Computed values

Compound; Space group; Method; Remark; Alloy formation enthalpy from the R-3m parent compounds Co3Ga4 and Co3Al4 [meV atom⁻¹]
ordered Co3Al1.5Ga2.5; #6; r2SCAN+rVV10; doubtful: it includes the strain energy of another functional's geometry; -8.351